Calculated properties

CaLaNO in R3m; r2SCAN meta-GGA; bulk elastic modulus 111 GPa
AlGeNi$_{6}$ in P4/mmm; r2SCAN meta-GGA (remark: metallic, and in good metals electrons carry most of the heat); B/G 2.02; compressional wave velocity 6.39 km s⁻¹; transverse speed of sound 3.49 km s⁻¹; v$_{m}$ 3.89 km s⁻¹; Debye temperature θ$_{D}$ 521 K; minimum lattice thermal conductivity 1.5 W/(m K)
HfYZn$_{2}$ in P4/mmm; r2SCAN meta-GGA; DOS at the Fermi level (SOC included) 0.66 per eV per atom; atomization energy per atom with SOC 3.54 eV/atom
Sn$_{3}$Sr$_{2}$Zn in P6$_{3}$/mmc; r2SCAN meta-GGA; elastic tensor component C$_{11}$ 93.0 GPa; elastic tensor component C$_{12}$ 28.9 GPa; elastic tensor component C$_{13}$ 24.1 GPa; elastic tensor component C$_{33}$ 47.3 GPa; elastic tensor component C$_{44}$ 29.6 GPa
Ag$_{2}$PSe$_{5}$ in P1; r2SCAN+rVV10; elastic tensor component C$_{44}$ 13.6 GPa; elastic tensor component C$_{55}$ 8.2 GPa; elastic tensor component C$_{66}$ 15.4 GPa; elastic tensor component C$_{14}$ -1.6 GPa; elastic tensor component C$_{15}$ -1.8 GPa; elastic tensor component C$_{16}$ -6.2 GPa
CeNa$_{2}$Rb$_{2}$S$_{4}$ in C2/m; r2SCAN+rVV10 shifted to the HSE06 gap; computed energy difference ΔE (absorption onset minus band gap) 0.26 eV; direct-transition absorption onset at α = 10 × 10⁴ cm⁻¹ 2.60 eV; direct absorption coefficient at 589 nm 0.00 per μm; ideal solar cell efficiency η (thickness L = 0.5 μm, direct absorption) 12.7 %
AsBeLiO$_{4}$ in I$\bar{4}$; r2SCAN meta-GGA; 4s-projected electron count per As site in the occupied bands 0.6; occupied As 4s band center relative to the valence band maximum -8.14 eV; 4p-projected electron count per As site in the occupied bands 1.2; occupied As 4p band center relative to the valence band maximum -4.44 eV; 2p-projected electron count per O site in the occupied bands 5.0; occupied O 2p band center relative to the valence band maximum -2.03 eV
GeO$_{6}$PdSb in C2/c; HSE06 hybrid DFT; computed E$_{gap}$ 1.6 eV